Computed values

At the rev-vdW-DF2 level, Ca3Y3Bi2Se4 (P-3m1) shows a mass density of 5.72 g/cm³, an energy above the lowest-energy combination of other phases of 21 meV atom⁻¹ and an electronic density of states at the Fermi level N(E_F) of 0.22 per eV per atom.
At the r2SCAN+rVV10 level, Lu2SbTe (R-3m) shows a mass density of 9.10 g/cm³, an energy above the lowest-energy combination of other phases of 3 meV atom⁻¹, a cohesive energy of 4.92 eV atom⁻¹ and an electronic density of states at the Fermi level N(E_F) of 0.36 per eV per atom.
According to rev-vdW-DF2, trigonal CuSiTe3 (P-31m) has a mass density of 6.07 g/cm³, an energy above the lowest-energy combination of other phases of 82 meV atom⁻¹ and an electronic density of states at the Fermi level N(E_F) of 0.66 per eV per atom.
According to DFT (r2SCAN), Zr10Ni10Cu3Sn4Bi9 (R3) has a mass density of 8.83 g/cm³, an energy above the lowest-energy combination of other phases of 29 meV atom⁻¹ and a cohesive energy of 4.60 eV atom⁻¹.